First-principles data

[hybrid DFT (HSE06)] monoclinic Sn₂Ge₃SeTe₄ in Cm, #8: calculated largest spacing between adjacent energy levels near the Fermi level = 0.557 eV, calculated E_gap (HOMO-LUMO) = 0.557 eV
[RS-DDH] cubic Cs₄Cl₃Br in Pm-3m, #221, bromine-site selenium (Se(Br)), on 1 of 4 sublattice sites (remark: doubtful): calculated largest spacing between adjacent energy levels near the Fermi level = 3.626 eV, calculated E_gap (HOMO-LUMO) = 3.626 eV
[DFT-LDA] tetragonal Ag₆SiSO₈ in I4₁/amd, #141, silver-site gold (Au(Ag)) (4-fold site), on 1 of 12 sublattice sites: calculated largest spacing between adjacent energy levels near the Fermi level = 0.873 eV
[hybrid DFT (HSE06)] tetragonal CaWO₄ in I4₁/amd, #141, oxygen-site nitrogen (N(O)), on 1 of 24 sublattice sites: calculated largest spacing between adjacent energy levels near the Fermi level = 2.809 eV, calculated E_gap (HOMO-LUMO) = 2.233 eV, net spin magnetic moment per cell = 1 Bohr magnetons
[LC-ωPBE] ScVO3 in Pnma, neutral O vacancy (site 2 of 2), 40-atom cell: calculated largest spacing between adjacent energy levels near the Fermi level = 6.353 eV, calculated E_gap (HOMO-LUMO) = 6.353 eV, net spin magnetic moment per cell = 16 Bohr magnetons, largest atomic spin magnetic moment = 1.626 Bohr magnetons
[hybrid DFT (HSE06)] orthorhombic In₃Al₃P₂As₄ in C222, #21, arsenic-site sulfur (S(As)), dopant: S, 6.25%: calculated largest spacing between adjacent energy levels near the Fermi level = 1.764 eV, calculated E_gap (HOMO-LUMO) = 0.000 eV
[DFT-LDA] Ge2As2Te5 in P-3m1: calculated largest spacing between adjacent energy levels near the Fermi level = 0.275 eV, calculated E_gap (HOMO-LUMO) = 0.275 eV
[DFT (PBEsol)] monoclinic YScAl₂N₄ in C2/m, #12, neutral yttrium on the scandium site (Y(Sc)), 32-atom supercell: calculated largest spacing between adjacent energy levels near the Fermi level = 0.610 eV, calculated E_gap (HOMO-LUMO) = 0.610 eV
[B1WC] beta1-K₂ThF₆, fluorine-site oxygen (O(F)) (10-fold site), dopant: O, 5.56% (remark: doubtful): calculated largest spacing between adjacent energy levels near the Fermi level = 4.115 eV
[HSE06@PBE] 1T-SnS₂: calculated largest spacing between adjacent energy levels near the Fermi level = 2.422 eV, calculated E_gap (HOMO-LUMO) = 2.422 eV; vs experiment: band gap 2.2 eV (298 K, direct)
[PBE0] trigonal BaSrGa₄O₈ in P-31m, #162, neutral vacancy on the oxygen sublattice (V(O)) (4-fold site), 42-atom supercell: calculated largest spacing between adjacent energy levels near the Fermi level = 4.537 eV, calculated E_gap (HOMO-LUMO) = 4.537 eV
[hybrid DFT (HSE06)] zincblende BeS in F-43m, #216, beryllium-site manganese (Mn(Be)), on 1 of 27 sublattice sites: calculated largest spacing between adjacent energy levels near the Fermi level = 3.477 eV, calculated E_gap (HOMO-LUMO) = 3.477 eV, net spin magnetic moment per cell = 5 Bohr magnetons, largest atomic spin magnetic moment = 4.304 Bohr magnetons; vs experiment: undoped BeS (F-43m): band gap 5.5 eV
[hybrid DFT (HSE06)] tetragonal ReSTe in I-4m2, #119: calculated largest spacing between adjacent energy levels near the Fermi level = 0.578 eV, calculated E_gap (HOMO-LUMO) = 0.578 eV
[hybrid DFT (HSE06)] PbSnSTe in P1, Bi substituting for Te (next to 2 Pb and 4 Sn), 1 in 8 (remark: doubtful: the cells may differ in a second way, such as a distortion that only some of them made, so their differences needn't come from the stated change): calculated largest spacing between adjacent energy levels near the Fermi level = 0.375 eV, calculated E_gap (HOMO-LUMO) = 0.000 eV
[r2SCAN+D3(BJ)] rhombohedral In₄Al₃P₆As in R3m, #160, indium-site mercury (Hg(In)) (site 1 of 4), on 1 of 12 sublattice sites: calculated largest spacing between adjacent energy levels near the Fermi level = 1.268 eV, calculated E_gap (HOMO-LUMO) = 0.000 eV
[HSEsol] Al2NP in R3m, Sn substituting for P, 1 in 7 (remark: doubtful: a hybrid seldom loses a moment, so this one has probably kept a false state from its start): calculated largest spacing between adjacent energy levels near the Fermi level = 0.279 eV, calculated E_gap (HOMO-LUMO) = 0.000 eV, net spin magnetic moment per cell = 0.000 Bohr magnetons, largest atomic spin magnetic moment = 0.000 Bohr magnetons
[hybrid DFT (HSE06)] In2Sb4Se4Te5, sheet: calculated largest spacing between adjacent energy levels near the Fermi level = 0.759 eV, calculated E_gap (HOMO-LUMO) = 0.759 eV
[DD-r2SCANH] tetragonal Hf₂ZrTiO₈ in P-42m, #111: calculated largest spacing between adjacent energy levels near the Fermi level = 5.728 eV, calculated E_gap (HOMO-LUMO) = 5.728 eV
[hybrid DFT (HSE06)] SrWO4 in C2/c, Fe substituting for W, 1 in 4: calculated largest spacing between adjacent energy levels near the Fermi level = 3.591 eV, calculated E_gap (HOMO-LUMO) = 3.591 eV, net spin magnetic moment per cell = 2 Bohr magnetons, largest atomic spin magnetic moment = 1.506 Bohr magnetons
[r2SCAN+SOC] CdZn5Te6 in R3, neutral Te vacancy (site 1 of 4), 24-atom cell: calculated largest spacing between adjacent energy levels near the Fermi level = 1.444 eV, calculated E_gap (HOMO-LUMO) = 1.444 eV
[hybrid DFT (HSE06)] RbAgF2 in R-3m, neutral Rb vacancy, 28-atom cell: calculated largest spacing between adjacent energy levels near the Fermi level = 3.412 eV, calculated E_gap (HOMO-LUMO) = 0.314 eV, net spin magnetic moment per cell = 1 Bohr magnetons, largest atomic spin magnetic moment = 0.121 Bohr magnetons
[DFT (r2SCAN)] zircon-type YVO₄, yttrium-site hafnium (Hf(Y)), on 1 of 6 sublattice sites: calculated largest spacing between adjacent energy levels near the Fermi level = 3.231 eV, calculated E_gap (HOMO-LUMO) = 0.000 eV; vs experiment: undoped YVO4 (I41/amd): band gap 3.5 eV (host of activated phosphor)
[DFT (PBEsol)] monoclinic Ga₆AlAs₇ in C2, #5, neutral aluminum on the gallium site (Al(Ga)) (site 2 of 3), 56-atom supercell: calculated largest spacing between adjacent energy levels near the Fermi level = 0.688 eV, calculated E_gap (HOMO-LUMO) = 0.688 eV
[hybrid DFT (HSE06)] ZnAl₂O₄ spinel in Fd-3m, #227, aluminum-site cadmium (Cd(Al)), on 1 of 16 sublattice sites: calculated largest spacing between adjacent energy levels near the Fermi level = 4.523 eV, calculated E_gap (HOMO-LUMO) = 0.354 eV, net spin magnetic moment per cell = 1 Bohr magnetons, largest atomic spin magnetic moment = 0.120 Bohr magnetons